Computed values

[r²SCAN] CaScTa2O3N3 (space group R3), (10-11) surface: surface energy σ = 1.71 J/m^2
[r²SCAN] Co2AlSi2 (space group P3m1, no. 156), (20-21) surface, non-spin-polarized: surface energy σ = 2.08 J/m^2
[r²SCAN] MgPtTeO6 (space group P321, no. 150), (10-10) surface: surface energy σ = 1.66 J/m^2
[r²SCAN+U] Cs7Cu7O12(O2)2 (space group C2/m, no. 12), (11-2) surface (remark: may be polar): surface energy σ = 0.39 J/m^2
[r²SCAN] HfTa2As (space group Cmcm, no. 63), (010) surface: surface energy σ = 1.61 J/m^2
[r²SCAN+rVV10] Co2AlRh3S8 (space group R-3m, no. 166), (10-17) surface: surface energy σ = 1.40 J/m^2
[r²SCAN] Sc3AlN (space group Pm-3m), (210) surface: surface energy σ = 1.94 J/m^2
[r²SCAN+rVV10] Cs2TlSb3As4 (space group P212121, no. 19), (001) surface: surface energy σ = 0.22 J/m^2
[r²SCAN] TiSn7O16 (space group Immm, no. 71), (100) surface: surface energy σ = 1.25 J/m^2
[r²SCAN] Nb2Ni (space group I4/mcm), (101) surface, no spin: surface energy σ = 2.64 J/m^2
[r²SCAN+rVV10] HgBeTe2 (space group Pna21, no. 33), (210) surface: surface energy σ = 0.34 J/m^2
[r²SCAN] Y6Sc7Te8Se6 (space group R-3), (3-1-24) surface: surface energy σ = 0.48 J/m^2